Within EAM (force field), Ag$_7$Cu$_3$ (space group P4/mmm, no. 123) is found to have a lowest zone-center optical phonon frequency (negative if imaginary) of 39.26 cm⁻¹.